First-principles data

GGA-PBEsol gives SrNiSi2 (space group R-3m) a density of states N(E) averaged over approximately EF ± 0.4 eV of 0.372 states/eV per atom.
GGA-PBEsol gives a (100) film of SrCu₂As₂ (~11 Å thick, indexed on the ordered crystal's axes, outermost Cu replaced by Ag) an average nearest-neighbor distance of 2.567 Å, an out-of-plane distance between the outermost atoms of 9.016 Å and a shortest interatomic distance between a substituted site and the remainder of the film of 2.561 Å.
GGA-PBEsol predicts that a neutral missing copper atom (16-fold site) in LaCu₅ (space group F-43m) (simulation box of 24 atoms) has a density of states N(E) averaged over approximately EF ± 0.4 eV of 0.470 states/eV per atom.
LDA predicts that Sr4SiGeO8 (space group Cmmm) (remark: doubtful) has a directionally averaged hole effective mass (harmonic mean) of 1.315 m₀.
HSE06 predicts that the (110) surface of PdNi₂Sn₄ (space group C2/m) (11.6 Å thick layer) (remark: doubtful: it includes the strain energy of another functional's geometry) has a surface energy σ of 1.13 J m-2.
MACE-MPA-0 (machine-learned potential) gives Sr6AgPt (space group R-3) an average volume per atom of 44.9 Å3/atom.
GGA-PBEsol gives the (110) surface of Zr₂VTe₄ (space group C2/m) (11.2 Å thick layer) a surface energy σ of 0.83 J m-2.
LDA predicts that the (001) surface of YAu₂ (space group I4/mmm) (13.4 Å thick layer) (remark: doubtful: it includes the strain energy of another functional's geometry) has a surface energy σ of 1.62 J m-2.
optB88-vdW gives substitutional potassium on the calcium site in Ba₂CaTaO₆ (space group C2/m) (1-in-4 replacement) (remark: doubtful: it includes the strain energy of another functional's geometry) a substitutional energy of 6.17 eV.
r2SCAN+SOC predicts that Cs₃K₂AuAs₂ (space group R-3m) (remark: doubtful: it includes the strain energy of another functional's geometry) has a heat of formation of -0.56 eV per atom.
PBEsol+DMFT gives substitutional chlorine on the oxygen site (next to 1 Ta) in Ta₂VO₆ (space group C2/m) (1-in-24 replacement) a largest local d moment surviving at long times in the paramagnet of 2.973 μ_B and a maximum short-time (τ = 0) d-shell moment of 3.035 μ_B.
AM05 gives the neutral scandium self-interstitial in LaY₂ScP₄ (space group P2/m) (relative to the pure elements, supercell of 32 atoms) (remark: doubtful: it includes the strain energy of another functional's geometry) an E_form of 1.23 eV.